Task: estimate the GGA-PBE result for P2Pt (space group Pa-3) (keeping the PtAs2 lattice) (remark: doubtful: the gap is so narrow that the bands may be inverted).
Answer: orientationally averaged effective hole mass (harmonic average) 0.211 mₑ

Task: estimate the GGA-PBEsol result for Ag2O3 (space group Fdd2) (-1.5% uniaxial deformation along [001], cell otherwise fixed).
Answer: orientationally averaged effective hole mass (harmonic average) 2.662 mₑ, total energy per atom referenced to zero strain 0.959 meV/atom and σ_uniaxial (tensile > 0) -1.304 GPa

Task: estimate the GGA-PBEsol result for a 2D form of MoSe2 (uniaxial strain of -1.2% in the sheet plane, transverse to the shortest primitive vector).
Answer: orientationally averaged effective hole mass (harmonic average) 0.661 mₑ, total energy per atom referenced to zero strain 1.665 meV/atom and uniaxial stress (tension positive) -1.418 N/m

Task: estimate the GGA-PBEsol result for Ge3HfO8 (space group C2/m).
Answer: orientationally averaged effective hole mass (harmonic average) 1.489 mₑ